Within DFT (r2SCAN), a 2D slab of MoWS2Se2 (+3.2% uniaxial strain along a shortest lattice vector, other dimensions held) (remark: without LO-TO splitting) is found to have a top zone-centre optical mode of 402 cm^-1. orthorhombic Ga3As2Sb (space group Imm2, #44) (-3% biaxial strain in the (100) plane) was studied in DFT-PBEsol, where its mean atomic volume equals 23.8 Å³/atom. Within PET-OMat-S (machine-learned potential), PdNi3Ge2Si2 (space group Pm) (-3% uniaxial strain along [100]) is found to have a mean atomic volume of 13.6 Å³/atom. orthorhombic InZn8Y2Na (space group Pmm2, #25) (-0.8% uniaxial strain along [001]) was studied in DFT (LDA), where its average DOS within approximately ±0.4 eV of the Fermi level equals 0.483 states/eV per atom.